formula & space group & observed & theory & result \\
\hline
(101)-oriented Cu$_{3}$La surface & Pnma & - & RPBE & ΔE_S (RPBE) -2.522 eV \\
O$_{12}$Ti$_{6}$V & R-3 & - & r2SCAN & bulk modulus B 198 GPa \\
CaTa2O6 & Pnma & CaTa2O6 (phase not stated): static permittivity = 21.2 (ceramic, microwave frequency) & HSE06 & ε$_{s}$ 40.6 \\
Cl$_{4}$Cu$_{3}$ & I-42m & - & r2SCAN & rigidity modulus 9 GPa; Young's modulus of elasticity 25 GPa \\